First-principles data

- ordered Hf0.5Zr0.5Ag (P4mm): WC (remark: doubtful: it includes the strain energy of another functional's geometry) ΔHf -0.16 eV/atom
- In2Al2P3As (Cm): DSH computed width of the largest electronic gap close to EF 1.909 eV, computed E_gap (HOMO-LUMO) 1.909 eV
- Ti2MoPd (Fm-3m), (110) facet, thickness t = 4.4 Å: r2SCAN vacuum work function 4.28 eV
- CaZnSi2N4 (I-4), neutral Ca monovacancy (V_Ca), supercell of 40 atoms: LDA net spin magnetization integrated over the cell 1.999 μB, largest local magnetic moment (spin contribution) 0.156 μB